DFT results

Crystal	Space group	Method	Remark	Magnetization M [Bohr magnetons per atom]
Th2ZnH4	I4/mcm	r²SCAN+D4	-	0.00
LiSiB6	Immm, No. 71	PBE	-	0.00
K2NaSc3Zr2O10	Cm, No. 8	r²SCAN+rVV10	-	0.00
NaTi2O4	P2_1/m, No. 11	r²SCAN+U	the magnetic order is undecided	0.14